Computed values

Compound, Symmetry, Case, Functional, Remark, Energy of formation [eV]
MgZn2SeTe2, P3m1, "neutral Zn-on-Te antisite (next to 3 Mg and 1 Zn), 24-atom cell, from the pure elements", LAK, doubtful: it includes the strain energy of another functional's geometry, 3.8
tantalum tungsten molybdenum phosphide TaWMoP₃, R3, "v_W⁰ center, 24-atom cell, from the pure elements", DFT-LDA, doubtful: it includes the strain energy of another functional's geometry, 2.1
AsGa₅InSb₅, P3m1, "Sb_Ga⁰ center (site 5 of 5), 36-atom cell, from the pure elements", PET-OMat-S (machine-learned potential), -, 1.5
hafnium titanium niobium nitride HfTi₄NbN₆, P3m1, "Hf_Ti⁰ center (site 1 of 4), 48-atom cell, from the pure elements", HSE06 hybrid DFT, doubtful: it includes the strain energy of another functional's geometry, 0.2
CuF₆Sb, Fm-3m, "v_F⁰ center, 32-atom cell, from the pure elements", DFT (PBEsol), -, 2.6
NO₅Sc₅, C2/m, "v_Sc⁰ center (site 3 of 3), 33-atom cell, from the pure elements", SevenNet-l3i5 (machine-learned potential), -, 1.6
Pt-Ag compound PtAg₅, P4/mmm, "v_Ag⁰ center (site 2 of 3), 24-atom cell, Pt-rich", DFT-LDA, doubtful: it includes the strain energy of another functional's geometry, 1.5
AlGaSeTe, P3m1, "Liᵢ⁰ center, 48-atom cell, from the pure elements", HSE06+D3(BJ), doubtful: it includes the strain energy of another functional's geometry, -0.2
Ba-Rh-Au compound Ba₅RhAu₂, Pbam, "v_Au⁰ center, 32-atom cell, from the pure elements", HSE06 hybrid DFT, doubtful: it includes the strain energy of another functional's geometry, 1.5
Zr-Cu-Zn compound Zr₂Cu₂Zn, P4/mbm, "v_Zn⁰ center, 30-atom cell, from the pure elements", HSE06 hybrid DFT, doubtful: it includes the strain energy of another functional's geometry, 2.8
potassium chromium oxide KCr₃O₈, P-1, "v_Cr⁰ center (6-fold site), 36-atom cell, from the pure elements", HSE06 hybrid DFT, doubtful: two programs disagree under PBEsol, 10.5
Mo3ReS7Te, Pm, "neutral S vacancy (site 6 of 7), 24-atom cell, from the pure elements", vdW-DF-C09, doubtful: it includes the strain energy of another functional's geometry, 3.7
Al₃As₃In₄P₄, P1, "P_In⁰ center (site 4 of 4), 28-atom cell, from the pure elements", DFT (PBEsol), -, 2.1
yttrium iridium telluride Y₄IrTe₃, Cmmm, "v_Y⁰ center (next to 1 Ir and 5 Te), 32-atom cell, from the pure elements", r2SCAN meta-GGA, -, 1.9
Ca-Pt-Ga compound Ca₃Pt₄Ga₄, I-42m, "v_Ca⁰ center (site 2 of 2), 33-atom cell, from the pure elements", LAK, doubtful: it includes the strain energy of another functional's geometry, 1.9
La-Y-Pd compound LaYPd₆, P4/mmm, "v_Y⁰ center, 32-atom cell, from the pure elements", PET-OMat-S (machine-learned potential), -, 5.1
Ta3Ni2, I4/mmm, "neutral Ta vacancy (14-fold site), 25-atom cell, Ta-rich", DFT-LDA, doubtful: it includes the strain energy of another functional's geometry, 3.4
FSeY, Pnma, "v_Se⁰ center, 24-atom cell, from the pure elements", r2SCAN meta-GGA, doubtful: it includes the strain energy of another functional's geometry, 4.8
Au-Cu compound AuCu₄, Immm, "v_Cu⁰ center (next to 1 Au and 11 Cu), 35-atom cell, Cu-rich", DFT (PBEsol), -, 1.3
Ta2TiPt2Se10, P1, "neutral Se interstitial, 30-atom cell, from the pure elements", rVV10, -, 1.7
Ag-Cu-Al compound AgCu₂Al, P4mm, "v_Cu⁰ center (8-fold site), 32-atom cell, from the pure elements", DFT-LDA, doubtful: it includes the strain energy of another functional's geometry, 1.1
Ir-Co compound Ir₅Co₃, Cmmm, "Co_Ir⁰ center (site 1 of 3), 32-atom cell, Ir-rich", r2SCAN+rVV10, -, 0.0
tantalum gallium silicide Ta₅GaSi₂, I4/mcm, "Si_Ga⁰ center, 32-atom cell, from the pure elements", DFT (PBEsol), -, -0.8
Pt-Cu compound Pt₂Cu₃, C2/m, "Bᵢ⁰ center, 30-atom cell, Pt-rich", optB88-vdW, doubtful: it includes the strain energy of another functional's geometry, 1.2